DFT results

Crystal  Symmetry  Case  Functional  Remark  Result  experiment
Li3UO4  I4/mmm  -  r2SCAN+U  -  elastic shear modulus 69 GPa; Young's modulus 170 GPa  -
orthorhombic GeTe  No. 62  temperature: 900, bands: hse06, doping: 20  r2SCAN's bands fitted to HSE06's (with spin-orbit coupling)  -  band gap (+) or band overlap (−) of the band structure used, in HSE06 with SOC 0.57 eV  -
monoclinic In₂Si₂O₇  No. 12  -  r2SCANh  -  computed direct band gap 4.62 eV; computed electronic band gap Eg with SOC included 4.59 eV; ρ 5.05 g/cm^3; E_hull (compound itself excluded from the hull) -26 meV/atom  density 5112 kg/m³
rhombohedral HgInAsSe  No. 160  -  Boltzmann equation in r2SCAN+rVV10  -  off-diagonal fraction κOD/κL at 300 K (BTE, r2SCAN) 4.19 %; average relative linewidth ⟨Γ/ω⟩ at 300 K from the r2SCAN phonon Boltzmann equation 4.40 %  -
monoclinic ordered Mg₀.₇₅Zn₀.₂₅O  No. 8  -  DFT (r2SCAN)  -  static εr 6.4  -
zincblende AlAs  No. 216  -  DFT (r2SCAN)  -  r2SCAN electron-phonon coupling constant λ at a doping of 0.05 holes per atom 0.294; logarithmic average phonon frequency ω_log at 0.05 holes per atom in r2SCAN 20.2 meV; anisotropic Tc at a doping of 0.05 holes per atom (r2SCAN) 0.0 K; SC transition temperature (r2SCAN, hole-doped, 0.05 h⁺/atom) 0.0 K  -
InTe  Pm-3m  -  r2SCAN+rVV10, for the best-conducting or the mean polarisation  above a zero of ε1 at 2.14 eV that is too damped to count  energy ħω_pl of the lowest plasma resonance (highest-conductivity or mean polarisation) 14.05 eV  -
YPtSb  F-43m  -  DFT (r2SCAN)  -  maximum thickness-extensional electromechanical coupling k_t² 0.6 %; maximum longitudinal piezoelectric strain coefficient 3.9 pC/N; piezoelectric coefficient e33 along the direction of its maximum 0.41 C m⁻²; highest e31,f of a substrate-clamped film 0.41 C m⁻²; maximum piezoelectric voltage constant g33 22.4 mV m/N; (e31,f²/ε)_max 1.0 GPa  -